DFT results

Compound & Symmetry & Case & Method & Surface energy per unit area [J/m^2] \\
\hline
AlSiCN(110) & Pca2$_{1}$, no. 29 & - & DFT (r2SCAN) & 2.52 \\
Ca$_{4}$Ni$_{3}$In$_{16}$(203) & P4/mmm, no. 123 & no spin & DFT (r2SCAN) & 0.75 \\